Calculated properties

When trigonal BaSn2 (No. 164) is calculated with r²SCAN, the magnetization M is 0.00 μB per atom.